{"compound": "near-interface arsenic dangling bond (backed by two gallium atoms and one aluminum atom) in a stack of Al2O3 on arsenic-terminated GaAs(001)", "system": "1.0 Å into the GaAs from interface 2, the lower As-terminated (001) face of GaAs against Al2O3, total charge 0, reaction: As• + H2 → As-H + H", "method": "RPBE", "remark": "one path at one site in one model; the released atom ends up bonded, not free; not checked against measurements", "energy of the initial state relative to the neutral passivated site alone and a free H atom [eV]": -1.34, "energy of the transition state relative to the neutral passivated site alone and a free H atom [eV]": -0.96}